r2SCAN run on NbTaTi10 (C2/m), +3.6% biaxial strain in the (001) plane finished: average volume per atom = 17.7 Å3/atom
r2SCAN run on BiIn2LiSe2 (I-4m2) finished: average volume per atom = 30.1 Å3/atom
rMS-RPBEl run on In5Pt2Zr (I4/mmm) finished: density of states within about 0.2 eV of the Fermi energy = 0.276 states/eV per atom
PET-OMat-S (machine-learned potential) run on Nb5WCo4 (P4/mmm) (remark: doubtful: it relaxed to a cell whose proportions differ from the given one's by over 8%) finished: softest optical mode frequency at q = 0 (negative if unstable) = 51.64 cm^-1
PET-OMat-S (machine-learned potential) run on SmTlTe2 (R-3m) finished: average volume per atom = 36.4 Å3/atom
vdW-DF run on Cu4Ni5Ge2Sb (P3m1) (remark: doubtful: it includes the strain energy of another functional's geometry) finished: formation energy from the elements = 0.10 eV per atom
HSE06 run on Sn3O4 (P21/c), +3% biaxial strain in the (100) plane finished: computed direct band gap = 3.044 eV
HSE06 run on TiV2N (P4/nmm) finished: density of states within about 0.2 eV of the Fermi energy = 0.547 states/eV per atom
PBEsol run on MoPO5 (C2/c) finished: largest on-site spin moment = 0.852 Bohr magnetons
HISS run on C6H8N2O2 (P21/c) finished: computed electronic band gap = 3.44 eV
PBEsol run on ZnFe2RuC (P4/mmm), +3.6% uniaxial strain along [001] finished: net magnetic moment μ = 0.77 μB per atom
r2SCAN-L run on Al3Cu2Pd (P4/mmm) finished: formation energy from the elements = -0.39 eV per atom
PBEsol run on Ru5Mo (Cmmm), at 6 GPa finished: average volume per atom = 13.4 Å3/atom
PBEsol run on titanium(II) selenide (TiSe) (P-6m2) finished: density = 6.375 g/cc, average nearest-neighbour interatomic distance = 2.570 angstrom, cell parameter a = 3.370 angstrom, c-axis lattice parameter = 3.359 angstrom, mean bond length between the Ti site and its 6 nearest neighbours = 2.570 angstrom
HSE06 run on uranous-uranic oxide (U3O8) (P-31m) (remark: doubtful: it includes the strain energy of another functional's geometry) finished: structural energy difference relative to the Cmmm form = 325.7 meV atom⁻¹
PBEsol run on Mg2Hg2S3Se (R3m) finished: electron effective mass m* = 0.07 m_0